First-principles data

Calculations on CdHg5Te6 in P31m with PBEsol yield a bulk modulus of 41 GPa.

With PET-OMat-S (machine-learned potential), we obtain for V₄In₂BO in P3̄m1, No. 164 (remark: doubtful: it relaxed to a cell whose proportions differ from the given one's by over 8%) a bulk modulus of 97 GPa.

Calculations on Fe₂Co₂Ni in I4mm, No. 107 with EAM (force field) yield a bulk modulus of 151 GPa.

With optB88-vdW, we obtain for 3C-SiC in F-43m a bulk modulus of 211 GPa. When it is measured, the bulk modulus is 218 GPa (3C, XRD).

With PBEsol, we obtain for ZrSi7C8 in Pm a bulk modulus of 205 GPa.

Calculations on Cu₂InGaO₄ in P3̄m1, No. 164 with r²SCAN yield a bulk modulus of 153 GPa.

Calculations on W₂CSi in P6̄m2, No. 187 with PET-MAD-S 1.6 (machine-learned potential) yield a bulk modulus of 278 GPa.

With MACE-MPA-0 (machine-learned potential), we obtain for rock-salt LaSe in Fm-3m a bulk modulus of 67 GPa. Measurements on LaSe (Fm-3m) find a bulk modulus of 74 GPa.

Calculations on Cd₂MgSSe₂ in I4̄m2, No. 119 with SevenNet-l3i5 (machine-learned potential) yield a bulk modulus of 48 GPa.

With MACE-MPA-0 (machine-learned potential), we obtain for Sn₉Ge₃O₁₆ in C222, No. 21 a bulk modulus of 61 GPa.

Calculations on SnSi₂ in Imma, No. 74 (cell parameters taken from GeSi₂) with GFN1-xTB (tight binding) yield a bulk modulus of 118 GPa.

With MACE-MPA-0 (machine-learned potential), we obtain for Ba₃HfSn₂O₉ in Cmmm, No. 65 a bulk modulus of 139 GPa.